Simulation summary

When Ca4ZnO5 (110) (space group I4) (10.4 Å film) is calculated with MS1, the calculated energy gap is 2.4 eV. When IrCo4Ni (space group C2) is calculated with BEEF-vdW, the calculated energy gap is 0.0 eV. We ran HSE06 on RaS2 (space group C2/c) and found that its calculated energy gap is 2.8 eV. We ran LDA (VWN) on HfZr2 (11-20) (space group P6/mmm) (9.9 Å film) and found that its calculated energy gap is 0.0 eV. In the lab, bulk HfZr2 (phase not stated) shows a band gap of 0 eV (a metal, no gap). When Li4Al2GaBSe8 (space group C2) is calculated with HSE06, the calculated energy gap is 3.6 eV. When ordered Mg0.5Hg0.25Zn0.25Te (11-20) (space group P3m1) (4.5 Å film) is calculated with HSE06, the calculated energy gap is 3.1 eV. When the (100) surface of VNi2Ga (space group I4/mmm) (7.8 Å film) is calculated with HSEsol, the calculated energy gap is 0.0 eV. We ran HSEsol on a (100) thin film of YPd2Si2 (about 8 Å thick) and found that its calculated energy gap is 0.0 eV. When ScTiP (101) (space group P4/nmm) (13.1 Å film) is calculated with HSE06, the calculated energy gap is 0.0 eV. We ran HSE06 on Pt2NiCuAl6 (010) (space group Cm) (8.3 Å film) and found that its calculated energy gap is 0.0 eV. When the (100) surface of Cu2InAlS2Se2 (space group C2) (8.3 Å film) is calculated with HSE06, the calculated energy gap is 2.0 eV. When an ultrathin sheet of NbSe2IBr (space group P-1) (1 layer) is calculated with HSE06+D3(BJ), the calculated energy gap is 2.0 eV.